We ran r2SCAN meta-GGA on Sr<sub>2</sub>ZrO<sub>4</sub> in Pbam and found that its atomic volume is 15 Å^3/atom.